DFT results

compound & space group & case & theory & valence band maximum below the vacuum level [eV] & experimental value \\
\hline
galena (lead sulfide) & Fm3̄m & (110) surface, 10.6 Å film & PBE & 4.35 & PbS (Fm-3m): ionisation energy 5 eV (photoemission threshold) \\
BiSbTe₃ & C2/m & sheet, 1 layer & PBE+D3(BJ) & 5.10 & - \\